Simulation summary

Q: What does DD-PBE0 on r²SCAN+rVV10 geometries give for perovskite SrTiO3 with 4 Ca for Sr in 8 formula units (one quasi-random cell, (001) film at -1% biaxial strain, space group Pm) (remark: not checked against measurements; for one orientation of the dopants)?
A: The computed band gap is 3.7 eV.

Task: estimate the HSE06 on r²SCAN+rVV10 geometries result for P42/nmc tetragonal HfO<sub>2</sub>, La on 6.25% of cation sites, compensating O vacancies on 1.56% of O sites (lattice-matched to the polar phase's (001) plane under -2% biaxial strain, own minimum-energy orientation, cation disorder from a single Hf<sub>30</sub>La<sub>2</sub>O<sub>63</sub> SQS) (remark: not checked against measurements; the tetragonal cell is distorted, and is tetragonal only on average).
Answer: computed band gap (counting any defect levels) 5.9 eV